Crystal, Space group, System, Theory, Remark, Result
bare Pt(111), -, "reaction aniline → NHPh* + H* (by N-H scission), 1.07 nm² cell", optB88-vdW//r²SCAN+rVV10, r2SCAN+rVV10 missed its lab check on barriers; its electronic state is in doubt, "activation energy Ea referenced to the adsorbed state 1.14 eV; transition-state level, with the zero of energy at the separated reactants -0.86 eV"
SrTiO₃–BaZrO₃ perovskite superlattice with (001) orientation, -, "3 and 1 cation planes in turn, stress-free, space group Pc, pseudocubic axes a ≤ b", GGA-PBEsol, not checked against measurements, unit cell parameter a 3.982 Å; b lattice parameter 3.982 Å; lattice parameter c 3.957 Å; V_cell/Z 62.74 Å³; average bond angle at the anions bridging octahedra 167.6 degrees; maximum deviation of the cell angles from 90° 0.2 degrees
an O vacancy near the interface of amorphous HfO2 on amorphous InGa3Zn2O8, -, "1.0 Å into the amorphous HfO2 from interface 1, total charge +1, reaction: H in the O vacancy → the vacancy + H on a nearby anion", HISS, one path at one site in one model; the products have a lower arrangement; not checked against measurements, reverse energy barrier 0.75 eV; energy change of the reaction (products minus reactants) 1.94 eV
a-Si₃N₄ with an areal density of 4.3 per nm² for NH₂ and 4.3 per nm² for NH, -, "reaction N-H* + MoO2Cl2 → N-MoO2Cl* + HCl at a full inhibitor layer of benzenethiol (bound by PhSH + NH2* → C6H5S* + NH3; 3.4 per nm²), less one molecule per cell,, A = 1.16 nm², P = 10 Pa", transition-state theory on r²SCAN+rVV10, not checked against measurements; its edge-sharing tetrahedra may be unusually reactive; one patch of a glass that a learned potential made; other bonds change too; the slab has a lower form; with estimated vibrations, "log10(net TOF / s⁻¹) at 250 °C, without competing reactions -2.4; log10(net TOF / s⁻¹) at 400 °C, without competing reactions -1.9; log10(net TOF / s⁻¹) at 550 °C, without competing reactions -1.6"
pristine p(2×2)-reconstructed Si(100) with buckled dimers, -, "C atom (bonded to O and Co, and to Si of the surface) of intact adsorbed Co(CO)3(NO), at a coverage of 0.85/nm²", r²SCAN ΔSCF on r²SCAN+rVV10 geometries, "its lab check passed, but had no case like this; less sure, as electrons probably drifted into a level that the hole pulls down", C 1s XPS binding energy referred to the vacuum level of the surface before adsorption and calibrated to a single measured peak 291.17 eV
wurtzite GaN, "P6₃mc, hexagonal", "iridium in an interstitial position, net magnetization 0 μB (q = +1), 1 μB (q = 0)", r²SCAN + one-dimensional multiphonon theory with HSE06 coupling, "a lower electronic state was found; other routes probably dominate; such values missed their lab check badly, and real capture can be far faster", "direct multiphonon-emission cross section for conduction-band electron capture at 300 K, q = +1 9.3e-15 cm²"
alpha-quartz SiO₂, "P3₂21, trigonal", "defect pair of fluorine in an interstitial position and hydrogen in an interstitial position, net magnetization 1 μB (q = +1), 0 μB (q = 0), metastable geometry for q = +1", HISS + one-dimensional multiphonon theory with HSE06 coupling, "from an extrapolated curve; near or past the s-wave limit, so it only shows fast capture; such values missed their lab check badly, and real capture can be far faster", "hole trapping cross-section at 300 K, direct multiphonon mechanism, trap charge 0 before capture 3e-18 cm²"
amorphous InGaZnO₄, -, "O atom (bonded to 2 In, 1 Ga and 1 Zn; 3.39 Å from the defect) at interstitial H (charge -1; as a hydroxyl; nearest metals Zn at 2.5 Å, Ga at 2.6 Å, Ga at 2.6 Å, Zn at 2.7 Å and In at 3.0 Å)", LAK on r²SCAN geometries, "such values missed their lab check; a learned potential made the glass; it may ionize in a larger cell; metals trap two of the electrons, and in HSE06 such forms are almost never as stable as charge +1; includes a lasting rearrangement of the glass; the sign means little, as η is near 1", nuclear quadrupole coupling constant C_Q of ¹⁷O -3.06 MHz